Calculated properties

- cubic GaP, Ga vacancy, spin state with total moment 2 μB for defect charge -1 and 1 μB for defect charge -2: HISS (remark: such values missed their lab check) emission width at 0 K (electron capture at charge -1) 0.20 eV
- amorphous ternary oxide containing indium and gallium in a mole ratio of 1 to 1, O atom (neighbours Ga at 1.92 Å (which has 4 O), In at 2.15 Å (5 O), In at 2.25 Å (6 O), In at 2.34 Å (6 O); 3.96 Å from the defect) at an O vacancy (charge +2; the missing O was bonded to 1 In and 2 Ga; nearest metals Ga at 2.1 Å, In at 2.3 Å, Ga at 2.4 Å, Ga at 3.0 Å and In at 3.5 Å), broadening width 1 eV, energies corrected to reproduce the experimental peak in ZnO: LAK with a full core hole on r2SCAN geometries (remark: not checked against measurements; a learned potential made the glass) peak cross-section of the O K-edge absorption (1st of 3 peaks) 0.86 Mb, peak cross-section of the O K-edge absorption (2nd of 3 peaks) 0.84 Mb, peak cross-section of the O K-edge absorption (3rd of 3 peaks) 1.00 Mb
- amorphous mixed oxide of indium, gallium and zinc in the atomic proportions 1:4:1, O atom (bonded to 3 Ga at 1.87 to 1.89 Å), sample 8, generated by quenching, no defect introduced: LAK on r2SCAN geometries (remark: such values missed their lab check; a learned potential made the glass) quadrupole coupling C_Q of ¹⁷O 5.69 MHz
- pristine α-Al$_{2}$O$_{3}$(1$\bar{1}$02), S atom (bonded to H and C, and to Al of the surface; donating an H bond to O) of intact adsorbed EtSH, adsorbate coverage of 0.82 per nm²: r2SCAN ΔSCF on r2SCAN+rVV10 geometries (remark: not checked against measurements; at best metastable, as a reacted form is lower) core-level S 2p3/2 binding-energy shift (relative to S bonded to H and C in gaseous EtSH) -0.36 eV, initial-state part of the S 2p3/2 shift (relative to S bonded to H and C in gaseous EtSH) 1.06 eV, final-state (screening) part of the S 2p3/2 shift (relative to S bonded to H and C in gaseous EtSH) -1.42 eV